Computed values

- amorphous HfO2 with 6.7 OH per nm², HfCl4 adsorbed on a full inhibitor layer of CF3C2H4SH (bound by CF3C2H4SH + OH* → C3H4SF3* + H2O; 3.3 per nm²), less one molecule per cell,, 1.19 nm² cell, gas at 10 Pa: transition-state theory on ωB97M-V//r2SCAN+rVV10 (remark: not checked against measurements; one patch of a glass that a learned potential made; with estimated vibrations) log10 θ_eq of the intact molecule at 250 °C, neglecting reactions 0.0
- clean TiN(100) surface, reaction [C3H5O]* + Ru(EtCp)2 → EtCp* + [C3H5O]Ru(EtCp)* (Ru(EtCp)2 = bis(ethylcyclopentadienyl)ruthenium) at a full inhibitor layer of acetone (bound by acetone → C3H5O* + ½ H2; 3.4 per nm²), 1.78 nm² cell: rev-vdW-DF2//r2SCAN+rVV10 (remark: not checked against measurements; from a constrained structure, not a true saddle) transition-state energy relative to the separated reactants 4.38 eV, activation energy from the adsorbed state 4.99 eV